Within r2SCAN, Ca2ScPd2 (space group P4/mbm) (remark: metallic, and in good metals electrons carry most of the heat) is found to have a bulk modulus divided by modulus of rigidity of 2.49, a longitudinal speed of sound of 4.43 km s⁻¹, a vt of 2.26 km s⁻¹, a mean acoustic wave velocity of 2.54 km s⁻¹, a Debye temp. of 265 K and a κ_min of 0.61 W/m-K.

Within r2SCAN, SrCoRuAs2 (space group I-4m2) is found to have a formation energy per atom of -0.67 eV atom⁻¹.

Within r²SCAN+rVV10, CsTeSe3 (space group P21/c) is found to have a convex hull distance ΔE_hull of 0.0 meV per atom, a cohesive energy of 2.85 eV atom⁻¹, a theoretical density of 4.92 g/cm3 and an E_form (SOC) of -0.569 eV atom⁻¹.

VRu2Be (space group P4/mmm) was studied in r2SCAN, where its V 3d PDOS per atom integrated over occupied states equals 3.7, its occupied V 3d band centre relative to EF equals -2.59 eV, its Ru 4d PDOS per atom integrated over occupied states equals 7.3 and its occupied Ru 4d band centre relative to EF equals -2.68 eV.

Within r2SCAN, CuIn4 (space group I4/mmm) is found to have a real part of the dielectric constant at a wavelength of 633 nm of -33 and an imaginary relative permittivity (2nk) at 633 nm of 22.

ω-RhCu2Al7 was studied in r2SCAN, where its interband part of Im ε(ω) at a photon energy of 0.5 eV equals 71, its interband part of Im ε(ω) at a photon energy of 0.75 eV equals 54, its interband part of Im ε(ω) at a photon energy of 1 eV equals 38, its interband part of Im ε(ω) at a photon energy of 1.25 eV equals 41, its interband part of Im ε(ω) at a photon energy of 1.5 eV equals 36 and its interband part of Im ε(ω) at a photon energy of 2 eV equals 36.

Within r2SCAN, Ba2Hg3Pd7O14 (space group C2/m) is found to have an EFG tensor eigenvalue Vzz for Ba of 10.8 ×10²¹ V/m², an EFG asymmetry (Ba) of 0.64, a magnitude of the Ba quadrupole coupling constant of 61.7 MHz and a max. NQR freq. (Ba) of 32.9 MHz.

Within r2SCAN, Zn3Ga2Cr12Se24 (space group I-4m2) is found to have an occupied Cr 3d band centre relative to the VBM of -2.20 eV, a Se 4p PDOS per atom integrated over occupied states of 4.7 and an occupied Se 4p band centre relative to the VBM of -2.92 eV.

Within r2SCAN, In2MoO6 (space group P42/mnm) is found to have a shear elastic modulus of 74.3 GPa, an E-modulus of 197 GPa, a transverse contraction ratio of 0.33, a theoretical density of 6.33 g/cm3, a bulk modulus under hydrostatic loading of 187 GPa and an AU of 1.9.

Within r2SCAN, V6BP2 (space group P-62m) is found to have a formation energy per atom of -0.77 eV atom⁻¹.

Within r²SCAN+U, MnNbF6 (space group Fm-3m) is found to have a linear pressure coefficient of Eg of -13.0 meV/GPa, a calculated dE_g/d ln V of 0.98 eV, a calculated volume deformation potential of the minimum direct band gap of 0.95 eV, a slope of ln(magnetic moment) vs. ln(volume) of 0.10 and a bulk modulus under hydrostatic loading of 75.2 GPa.

Within r2SCAN, Sc4SeS4 (space group C2/m) is found to have an elastic stiffness constant C46 of -9.9 GPa.

Within HSE06, Zn3MnSe4 (space group P-43m) is found to have a calculated bandgap energy of 2.41 eV.

Ba2Pt3Ga (space group Pmm2) was studied in r2SCAN, where its interband part of Im ε(ω) at a photon energy of 3 eV equals 10 and its interband part of Im ε(ω) at a photon energy of 5 eV equals 5.4.

Ti3MnC2As2 (space group P3m1) was studied in r2SCAN, where its titanium 3d density of states at the Fermi energy per eV per titanium atom equals 0.70, its manganese 3d density of states at the Fermi energy per eV per manganese atom equals 0.72, its carbon 2p density of states at the Fermi energy per eV per carbon atom equals 0.13, its arsenic 4s density of states at the Fermi energy per eV per arsenic atom equals 0.013 and its arsenic 4p density of states at the Fermi energy per eV per arsenic atom equals 0.28.

Within r2SCAN, Sr3Rh3Si2 (space group Pnma) is found to have an EFG tensor eigenvalue Vzz for Si of 2.15 ×10²¹ V/m² and an EFG asymmetry (Si) of 0.92.

MnIrAl2 (space group I4/mmm) was studied in r2SCAN, where its average Mn Bader charge equals 0.11 e, its average Ir Bader charge equals -3.98 e and its average Al Bader charge equals 1.93 e.

C12H14Br2CdN2 (space group P21/c) was studied in r²SCAN+rVV10 shifted to the HSE06 gap, where its zero-frequency electronic refractive index equals 1.79, its electronic part of the relative permittivity (εel) equals 3.21, its real part of the complex refractive index at 589 nm equals 1.83, its birefringence in the long-wavelength limit equals 0.242, its optical birefringence at 589 nm equals 0.267 and its V-number equals 28.

FeNiGe4 (space group I4/mcm) was studied in r2SCAN, where its real part of the dielectric constant at a wavelength of 633 nm equals 1.7 and its imaginary relative permittivity (2nk) at 633 nm equals 27.

Na2PbVCl8 (space group P2/m) was studied in r²SCAN+U+rVV10 shifted to the HSE06 gap, where its zero-frequency electronic refractive index equals 2.93, its electronic part of the relative permittivity (εel) equals 8.57, its real part of the complex refractive index at 589 nm equals 1.63, its birefringence in the long-wavelength limit equals 1.676, its optical birefringence at 589 nm equals 0.804 and its E_onset (direct absorption, α = 1/μm) equals 0.73 eV.

Zn3Fe2Al4O12 (space group C2/m) was studied in r²SCAN+U, where its minimum aluminum–oxygen bond distance d_min equals 1.91 angstrom, its minimum zinc–oxygen bond distance d_min equals 1.95 angstrom and its minimum iron–oxygen bond distance d_min equals 2.01 angstrom.

Y4AlSn3 (space group Pmm2) was studied in r2SCAN, where its density of electronic states at εF equals 0.57 per eV per atom.

Within r²SCAN+rVV10, SrAgSb (space group P-62m) is found to have a formation energy per atom of -0.81 eV atom⁻¹.

CaZrTi2O7 (space group P-1) was studied in r2SCAN, where its elastic stiffness constant C44 equals 108 GPa, its elastic stiffness constant C55 equals 109 GPa, its elastic stiffness constant C66 equals 84.4 GPa, its elastic stiffness constant C14 equals -1.7 GPa, its elastic stiffness constant C15 equals 5.6 GPa and its elastic stiffness constant C16 equals 12.3 GPa.